HSEsol run on InGa2Al4N7 (space group R3m), neutral Ga vacancy (site 1 of 2), 42-atom cell finished: calculated gap between filled and empty levels = 0.735 eV, net spin moment of the cell = 3 μB, largest spin moment on one atom = 0.526 μB
PET-OMAD-S (machine-learned potential) run on TiPdIn (space group P63/mmc) finished: volume = 16.8 Å³ per atom
r²SCAN run on Al3Ta4 (space group No. 191), vanadium substituting for Ta (8-fold site), site fraction 1/16 finished: density of states within about 0.4 eV of the Fermi level = 0.715 states/eV per atom
HSE run on (10-11)-oriented AuRh2Y4 surface (space group No. 166), 8.2-Å-thick slab finished: calculated band gap = 0.00 eV